{"compound": "pair of neutral N and Ta atoms in vacuum", "system": "lowest electronic state found, relative to the separated-atom limit", "method": "scalar-relativistic CCSD(T)", "remark": "not checked against measurements; lacks spin-orbit coupling, which matters here", "V(r = 1.4 Å) [eV]": -2.909, "V(r = 1.5 Å) [eV]": -5.287}